## gallium nitride, vacancy–indium complex (VN–InGa), charge +2, spin 1/2, about Cs symmetry, nucleus: Ga with 4 N at 1.94 to 1.95 Å, 3.29 Å from the atom with the most spin, mean of 2 alike
r2SCAN on HSE06 geometries results
remark: rough, as it's sensitive to the k-mesh; the isotropic part lacks core polarization; in a test radical the isotropic part was over 25% off the all-electron value
isotropic ⁶⁹Ga hyperfine coupling a: 17.8 MHz
axial ⁶⁹Ga hyperfine coupling b (A∥ = a + 2b): 1.81 MHz

## β-gallium(III) oxide [C2/m], gold substituting for gallium (AuGa), charge -1, spin 1/2, on the Ga site with 6 O at a mean 2.00 Å, about C1 symmetry, nucleus: Ga with 4 O at 1.80 to 1.86 Å, 3.37 Å from the atom with the most spin
DD-PBE0 on HSE06 geometries results
remark: the isotropic part lacks core polarization
isotropic ⁶⁹Ga hyperfine coupling a: 13.4 MHz
axial ⁶⁹Ga hyperfine coupling b (A∥ = a + 2b): 2.06 MHz

## gallium arsenide, sodium substituting for gallium (NaGa), charge -1, spin 1/2, about C3v symmetry, nucleus: Ga with 4 As at 2.44 to 2.45 Å, 5.84 Å from the atom with the most spin, mean of 3 alike
HSE06 results
remark: the isotropic part lacks core polarization
isotropic ⁶⁹Ga hyperfine coupling a: 13.0 MHz
axial ⁶⁹Ga hyperfine coupling b (A∥ = a + 2b): 4.54 MHz